First-principles data

1. gaseous Sc(vinyl)Cl2, name: dichloro(vinyl)scandium: binary-encounter-Bethe (BEB) theory on G0W0 levels//ωB97X-D3(BJ) (remark: not checked against measurements) peak total electron-impact ionization cross section 15.6 Å², electron energy at the peak of the ionization cross section 70 eV
2. an extra Zr atom in amorphous W50Si20N30, relaxed from the largest voids, mean over sites: r2SCAN (remark: a learned potential made the glass) Bader charge of Zr (at the easiest hop's saddle) 1.78 e, Bader volume of Zr (at the easiest hop's saddle) 12.9 Å³, magnetic moment of Zr (at the easiest hop's saddle) 0 μB, distance from Zr to its nearest atom (at the easiest hop's saddle) 2.11 Å
3. chlorine-doped rutile GeO2 (P42/mnm), 1.04% O-site substitution, 7.5×10²⁰ cm⁻³, periodic dopants in charge state q = 0, undoped lattice parameters from r2SCAN, w/o SOC: TASK on r2SCAN geometries (remark: the same calculation in HSE06 missed its lab check) theoretical change in the band gap on doping (between the host-like band edges) -0.022 eV
4. HfN (hafnium mononitride) (#225), migration of the iodine interstitial, I_N at rest (N ejected), p(HI) = p(H2) = 1 bar, infinite dilution, compound formation suppressed: r2SCAN + harmonic transition-state theory (remark: not checked against measurements; the lowest interstitial has a host atom off its site, which may take a high barrier to reach; the small cell strains the interstitial, raising its energy; the small cell strains the saddle, raising its energy; a lower path may have been missed; reaching this path from the most stable site may cost more) log10 of the permeability in atoms/(m s) (100 °C) -224.1, log10 of the permeability in atoms/(m s) (400 °C) -116.7, log10 of the permeability in atoms/(m s) (800 °C) -66.7
5. vapor-phase oxidative addition (OA) step Rh(CH2CHCH2)(CO)2 + SiH4 → RhH(CH2CHCH2)(SiH3)(CO)2: PBE0-D3(BJ)//ωB97X-D3(BJ) (remark: the same calculation in ωB97M-V missed its lab check on activation energies; a lower saddle may exist; part of the path wasn't followed, so the barrier may be higher) transition-state enthalpy at 298 K (relative to the separated reactants, singlet path) 1.4 kJ/mol
6. gas-phase dissociative ionization e⁻ + Ge(OH)(iPr-amd) → Ge(iPr-amd) + OH⁺ + 2 e⁻, iPr-amd: N,N'-diisopropylacetamidinato: PBE0-D3(BJ)//ωB97X-D3(BJ) (remark: not checked against measurements) thermochemical threshold energy at 0 K 16.93 eV
7. alpha-gallium(III) nitride, vacancy–magnesium defect pair (VGa–MgGa), spin magnetic moments of 2 and 3 μB in charge states 0 and -1, respectively, metastable in charge state 0: HSE06 (remark: may be a broken-symmetry spin state; the spin is unsure; such values missed their lab check) emission width at 0 K (hole capture at charge -1) 0.38 eV
8. clean Ge(100)-p(2×2) buckled-dimer surface after addition of 6.3 F atoms per nm², recoil ejection of GeF from the surface, GeF group with 3 Ge–Ge bonds to the solid and its Ge at 1.64 Å below the outermost atom, launched as a whole with 6.209 eV along the outward normal, 1.28 nm² surface cell, T = 0 K, single trajectory: r2SCAN molecular dynamics largest displacement in the slab (as the GeF comes clear) 1.38 Å
9. O vacancy near the interface of SiO2 on Si0.75Ge0.25(110) strained to Si, z = 2.4 Å into a-SiO2 (z = 0 at interface 1), bonding neighbors: 2 Si: HSE06 (remark: one site in one model; one charge is only metastable; not converged with the cell's size; this method missed its lab check; includes rebonding) mass-weighted displacement ΔQ between the charge states (+2/0) 17.6 amu^½ Å
10. a 6-atom Sn cluster on Si(100)-(2×1), with one H on each dimer atom, lowest form found, unreacted with the surface: r2SCAN+rVV10 (remark: this method missed its lab check) binding energy per atom against free atoms (positive if bound) 2.77 eV
11. NbB2 (P6/mmm), Bi migration by the vacancy mechanism, on Nb's site, paired with a vacancy of Nb: RPBE on r2SCAN geometries (remark: not checked against measurements) solute-vacancy binding energy (positive if they attract) 0.36 eV
12. CF3CCHC(CF3)O(ads) → CF3CCHC(CF2)O(ads) + F(ads) on Al/Cu-terminated θ-CuAl2(101): optB88-vdW//rev-vdW-DF2 (remark: not checked against measurements) reaction energy (each species adsorbed separately) -1.41 eV
13. amorphous 10:1:1 indium-gallium-zinc oxide, In atom (bonded to 5 O; 3.65 Å from the defect) at interstitial H (charge +1; as a hydroxyl; nearest metals In at 2.8 Å, Zn at 2.8 Å, In at 2.9 Å, Ga at 3.4 Å and In at 3.7 Å): r2SCAN (remark: such values missed their lab check, which had only other elements; a learned potential made the glass; includes a lasting rearrangement of the glass) quadrupole coupling C_Q of ¹¹⁵In -154 MHz, field-gradient asymmetry η 0.75
14. zinc-blende SiGe (F-43m), Sb on Si's site next to a vacancy of Si, an ordered alloy, net spin 1 μB at charge 0 and 2 μB at charge -1: HISS (remark: the same atoms are lower as another defect; the spin is unsure; such values missed their lab check) relaxation energy (charge 0, from the geometry of charge -1) 0.14 eV, Huang Rhys factor (charge 0, from the geometry of charge -1) 13, effective phonon energy (charge 0, along the 0/-1 configuration coordinate) 11 meV, relaxation energy (charge -1, from the geometry of charge 0) 0.16 eV, Huang Rhys factor (charge -1, from the geometry of charge 0) 19, effective phonon energy (charge -1, along the 0/-1 configuration coordinate) 9 meV
15. α-Ga2O3 (R-3c) with Sn/(Sn+Ga) = 6.25% (2.6×10²¹ cm⁻³), periodic dopants in charge state q = 0, undoped lattice parameters from r2SCAN, w/o SOC: TASK on r2SCAN geometries (remark: not checked against measurements) Fermi level above the conduction band edge (undoped host with as many electrons in jellium) 1.740 eV
16. AlTiN2 (#141), migration of the osmium interstitial, chemically ordered alloy: r2SCAN Bader charge of Os (at the transition state) -0.36 e, magnetic moment of Os (at the transition state) 0.02 μB, relaxation volume (at the transition state) 29.6 Å³, shortest Os-N distance (at the transition state) 1.92 Å, shortest Os-Ti distance (at the transition state) 2.03 Å, shortest Os-Al distance (at the transition state) 2.20 Å
17. reaction CoCp2(g) + 10 H2O2(g) → Co(s) + 10 CO2(g) + 15 H2(g): optB88-vdW//rev-vdW-DF2 (remark: this method missed its lab check, putting depositions too far uphill) electronic reaction energy -27.58 eV, reaction free energy with each gas at 1 bar (200 °C) -38.00 eV, reaction free energy with each gas at 1 bar (300 °C) -39.59 eV, reaction free energy with each gas at 1 bar (400 °C) -41.21 eV
18. AlN(10-10), with one OH on each top Al and one H on each top N, band of the bend of NH bonded to three Al (the lower in wavenumber of 2 such; 3 modes per cell) at the reacting site before the step O-H* + MoO2Cl2 → O-MoO2Cl* + HCl, 0.9 nm² cell: r2SCAN+rVV10 harmonic wavenumber (intensity-weighted mean) 953 cm-1
19. reaction ScCp3(g) + 1/2 Si3H8(g) → ScSi(s) + 1/2 cyclo[CH(SiH3)CHCHCHCH](g) + 5/2 CpH(g): r2SCAN+rVV10//rev-vdW-DF2 (remark: this method missed its lab check, putting depositions too far uphill) electronic reaction energy 1.59 eV, reaction free energy with each gas at 1 bar (200 °C) 0.55 eV, reaction free energy with each gas at 1 bar (300 °C) 0.32 eV, reaction free energy with each gas at 1 bar (400 °C) 0.11 eV
20. phosphorus substituted for silicon at the (114)[1-10] symmetrical tilt grain boundary in C11b-structured WSi2, solute swapped for a Si atom 1.9 Å from the plane of the boundary, one per 0.82 nm² of boundary area: r2SCAN (remark: not checked against measurements) segregation energy from a substitutional site in bulk WSi2 (negative if bound) -0.49 eV
21. bare Ir(111) surface, ordered monolayer of the thiol C6HF5S (R-SH → RS* + ½ H2, R = pentafluorophenyl), grafting density 3.93 molecules/nm², 2 per simulation cell: rev-vdW-DF2 (remark: not checked against measurements; a thicker slab probably binds a little more strongly) reaction energy per molecule (from the uncoated surface and the gas, negative if favourable) -1.71 eV, reaction energy per area (from the uncoated surface and the gas, negative if favourable) -6.7 eV/nm²
22. Re_3/β-Si3N4(0001) (bare surface), lowest total energy among the structures sampled, no cluster-surface reaction: rev-vdW-DF2 (remark: the same calculation in r2SCAN+rVV10 missed its lab check; the surface is metastable, as it has a lower form) binding energy per atom against isolated adatoms (positive if bound) 1.01 eV, energy per atom relative to the bulk metal 1.39 eV, binding energy per atom against free atoms (positive if bound) 6.69 eV
23. rhombohedral Bi2Se3 (R-3m), Ga on Bi's site: r2SCAN+rVV10 Bader charge of the Ga atom (defect charge 0) 1.07 e
24. amorphous 5:1:6 indium-gallium-zinc oxide, In atom (neighbours O at 2.13, 2.15, 2.15, 2.19 and 2.21 Å; nearest metal In at 3.29 Å; 5.07 Å from the defect) at an O vacancy holding one H (charge 0; as H on metal; the missing O was bonded to 1 In, 1 Ga and 1 Zn; nearest metals Ga at 2.0 Å, In at 2.1 Å, Zn at 2.5 Å, Zn at 3.3 Å and Zn at 3.7 Å): HSE06 on r2SCAN geometries (remark: not checked against measurements; a learned potential made the glass; it may ionize in a larger cell; this method's Ga and In couplings were 30 to 70% too small in two measured radicals; the isotropic part lacks core polarization; this form is never the stable one in HSE06) isotropic ¹¹⁵In hyperfine coupling 64.0 MHz, principal ¹¹⁵In hyperfine value (smallest in size) 62.4 MHz, principal ¹¹⁵In hyperfine value (middle in size) 62.4 MHz, principal ¹¹⁵In hyperfine value (largest in size) 67.1 MHz
25. O vacancy filled by one H in amorphous Al-Sn-Zn oxide, Al:Sn:Zn atomic ratio 1:2:4, E_F = E_CBM, μ referenced to ½O2 and ½H2: HSE06 (relaxed in HSE06) (remark: a learned potential made the glass; not checked against measurements) standard deviation over sites of the formation energy (charge +1) 0.21 eV
26. Ca,Mo-codoped polar orthorhombic HfO2 (Pca2₁) with 3.12% Ca and 3.12% Mo on the cation sites, σ = 0, Hf30CaMoO64 SQS (one configuration), homogeneous P reversal through P4_2/nmc: r2SCAN+rVV10 (remark: this method missed its lab check; real films switch at far lower fields) intrinsic coercive field from the path's steepest slope (forward) 15.9 MV/cm, intrinsic coercive field from the path's steepest slope (backward) 13.9 MV/cm
27. amorphous 4:1:1 indium-gallium-zinc oxide, In atom (bonded to 6 O; 3.59 Å from the defect) at an O vacancy (charge 0; the missing O was bonded to 3 In and 1 Zn; nearest metals In at 1.9 Å, In at 2.2 Å, Zn at 2.5 Å, In at 2.6 Å and Ga at 3.2 Å): r2SCAN (remark: such values missed their lab check, which had only other elements; a learned potential made the glass) quadrupole coupling C_Q of ¹¹⁵In 250 MHz, field-gradient asymmetry η 0.83
28. tin-doped InP (F-43m) with a dopant concentration of 3.1×10²⁰ atoms/cm³ (1.56% of the phosphorus replaced), ordered neutral dopants, r2SCAN+rVV10 lattice parameters of the pristine host, spin-orbit coupling neglected: LAK on r2SCAN geometries (remark: not checked against measurements; its carriers are neither clearly free nor bound) shift of the conduction band edge on doping (aligned at the host's cores) 0.032 eV, spectral weight kept by the conduction band edge 97 %, share of the conduction band edge on Sn 0.3 %, spin splitting of the conduction band edge (minority minus majority) 0.006 eV
29. the aqueous conversion of [Fe(C2H5O7P2)(H2O)4]⁻ (octahedral, quintet, ligand bound by 2 phosphoryl O, protonated at alcohol O and phosphoryl O) to [Fe(C2H5O7P2)(H2O)5]⁻ (octahedral, quintet, ligand bound by 1 phosphoryl O, protonated at alcohol O and phosphoryl O), balanced by liquid water; ligand, in any protonation state: 1-hydroxyethane-1,1-diphosphonate: r2SCAN-D4/SMD//B3LYP-D4 with no outer waters (remark: not checked against measurements) standard Gibbs energy change at 25 °C 9.9 kJ/mol
30. PtAl2 (platinum dialuminide) (#225), antimony diffusing by the vacancy mechanism, substitutional on the Al site, paired with V_Al: optB86b-vdW on r2SCAN geometries (remark: not checked against measurements) solute-vacancy binding energy (positive if they attract) 0.35 eV
31. ZrO2(001) (monoclinic, clean surface), etch step *Zr + *OH + HCl(g) → *Zr-Cl + H2O(g) (HCl turning OH into H2O; once the site has reacted with 1 HCl), cell area 1.07 nm²: RPBE//r2SCAN+rVV10 (remark: not checked against measurements; the reference surface relaxed to a lower form; the surface is metastable, as it has a lower form) adsorption energy before reaction (negative if bound) -0.01 eV, reaction energy (from the separated reactants to the separated products) -0.11 eV, reaction energy (from the separated reactants to the adsorbed products, before desorption) 0.23 eV
32. F-covered cubic TaN(100) at a coverage of 5.2 F atoms/nm², starting from the clean surface, removal of one surface atom as TaF(g), 0.77 nm² supercell: rev-vdW-DF2//r2SCAN+rVV10 (remark: not checked against measurements; an upper bound; r2SCAN+rVV10's magnetism here may be an artefact; the starting surface has a lower form) removal energy (at the easiest site found, with any ligands taken from the surface) 7.96 eV